First-principles data

| compound | symmetry | method | remark | top zone-centre optical mode [cm-1] |
|---|---|---|---|---|
| orthorhombic Zr2SrBaO6 | No. 38 | SevenNet-l3i5+D3(BJ) (machine-learned potential) | without LO-TO splitting | 746 |
| rhombohedral Zr5C2N3 | No. 166 | PET-MAD-S 1.6 (machine-learned potential) | without LO-TO splitting | 564 |
| hexagonal ordered W0.5Mo0.5N | No. 194 | DFT (r2SCAN) | without LO-TO splitting | 566 |
| zinc-blende SnC | - | PET-OMAD-S+D3(BJ) (machine-learned potential) | without LO-TO splitting | 569 |